Mo((CH3)3CN)2Cl2 adsorbed on Mo(110) precovered with 24.0 B per nm², surface cell area 1.75 nm² by rev-vdW-DF2 (remark: an adsorbed state may be short-lived; the search may have missed a lower arrangement of the layer) -> minimum adsorbate–surface Mo–B distance 2.30 Å, minimum Mo-Mo bond length between adsorbate and surface 2.54 Å, minimum adsorbate–surface N–B distance 1.46 Å, minimum adsorbate–surface Cl–B distance 1.88 Å, longest C-C bond length in the adsorbate 1.54 Å, longest Mo-N bond length in the adsorbate 2.37 Å